Simulation summary

When a neutral germanium vacancy defect (VGe) in tetragonal Si5C4Ge (I-4) (pure-element reservoirs, 40-atom supercell) is calculated with DFT-PBE, the formation energy is 2.32 eV. We ran PBEsol+D3(BJ) on neutral antisite silicon on the phosphorus sublattice (SiP) in cubic silicon diphosphide (24-atom supercell, P-rich conditions) (remark: doubtful: it includes the strain energy of another functional's geometry) and found that its formation energy is 1.69 eV. We ran DFT-r2SCAN on a neutral Te vacancy (6-fold site) in Nb3Te4 (P63/m) (28-atom cell, Nb-rich) and found that its formation energy is 1.93 eV. We ran MACE-MPA-0 (machine-learned potential) on neutral antisite magnesium on the zinc sublattice (MgZn) in rhombohedral MgZnO2 (R3m) (pure-element reservoirs, 28-atom supercell) and found that its formation energy is -2.33 eV. When a neutral silicon self-interstitial (Si_i) in Si (elemental silicon) (pure-element reservoirs, 32-atom supercell) is calculated with SevenNet-l3i5 (machine-learned potential), the formation energy is 3.57 eV. When a neutral silicon vacancy defect (VSi) (site 1 of 8) in monoclinic Pt3Ni5Si8 (Pm) (pure-element reservoirs, 32-atom supercell) is calculated with MACE-MPA-0 (machine-learned potential), the formation energy is 1.42 eV. We ran PBE+D3(BJ) on a neutral iron vacancy defect (VFe) in hexagonal FeTaS4 (P-6m2) (pure-element reservoirs, 24-atom supercell) (remark: doubtful) and found that its formation energy is 0.94 eV. When a neutral nitrogen vacancy defect (VN) (next to 3 Ga and 1 Sc) in trigonal ScGaAl2N4 (P3m1) (pure-element reservoirs, 32-atom supercell) is calculated with DFT-PBEsol, the formation energy is 3.04 eV. When a neutral oxygen vacancy defect (VO) (site 1 of 6) in trigonal MgZn5O6 (P3m1) (pure-element reservoirs, 36-atom supercell) is calculated with DFT-r2SCAN (remark: doubtful: it includes the strain energy of another functional's geometry), the formation energy is 4.44 eV. When a neutral S vacancy (site 3 of 4) in Mg8S4Se3Te (P3m1) (48-atom cell, from the pure elements) is calculated with DFT-PBE, the formation energy is 4.32 eV. When a neutral Bi-on-As antisite in BiInAsSb (R3m) (28-atom cell, from the pure elements) is calculated with DFT-PBEsol, the formation energy is -0.05 eV. When a neutral oxygen vacancy defect (VO) (site 1 of 3) in orthorhombic TiO2 (titanium(IV) oxide) (C2221) (36-atom supercell, O-rich conditions) is calculated with DFT (LDA), the formation energy is 6.38 eV.